| Compound | Symmetry | Functional | Bulk modulus K [GPa] |
|---|---|---|---|
| monoclinic CuTaVO<sub>6</sub> | P2<sub>1</sub>/c | DFT (r2SCAN) | 123 |
| tetragonal La<sub>4</sub>Si<sub>2</sub>O<sub>7</sub>S<sub>3</sub> | I4<sub>1</sub>/amd | DFT (r2SCAN) | 113 |